Computed values

PBEsol predicts that the mercury beryllium sulfide HgBeS2 (space group Cm, no. 8) has a transverse speed of sound in a polycrystal of 2.326 km/s and an elastic Debye temperature of 291.0 K.